Calculated properties

crystal; symmetry; functional; calculated band-gap energy [eV]
NaSr2O6Cl; Fm-3m, No. 225; DFT (PBE); 1.09